First-principles data

At the harmonic transition-state theory on optB88-vdW//rev-vdW-DF2 level, Hf(NH3)I* → Hf(NH2)I* + H* on Hf/N-terminated HfN(100) (remark: the same calculation in rev-vdW-DF2 missed its lab check on barriers; the barrier may be too low, as DFT didn't follow the whole path) shows a 200 °C forward rate constant, log10(k/s⁻¹) of 9.7, a 300 °C forward rate constant, log10(k/s⁻¹) of 10.1, a 400 °C forward rate constant, log10(k/s⁻¹) of 10.4 and a log10 of the reverse rate coefficient in s⁻¹ per surface site at 300 °C, for unit coverages of the reacting species of -6.4.
At the DD-r2SCAN level, Be on Si's site in 3C-SiC (F-43m) (net spin 1 μB at charge -1 and 0 μB at charge -2) shows a ΔQ (-1/-2) of 1.21 amu^½ Å and a largest single-atom relaxation between charge states -1 and -2 of 0.27 Å.
At the r²SCAN level, an extra Ag atom in hydrogenated amorphous silicon carbonitride (SiCN:H) with 21% H (charge -1, Fermi level at mid-gap, mean over cells' lowest sites) (remark: not checked against measurements; the glass is a bond-switching model; the guest binds to a flaw of the glass in some cells; the glass settled further in some cells) shows a solution energy relative to bulk Ag of 1.29 eV and a solution energy relative to a free Ag atom of -1.58 eV.
According to r2SCAN+rVV10, the reaction 1/2 F2(g) → F(surface) on initially bare Ag(100), after adsorbing 0.8 F per nm² (1.33 nm² cell) (remark: this method missed its lab check) has a mean reaction energy between zero coverage and this coverage of -3.05 eV.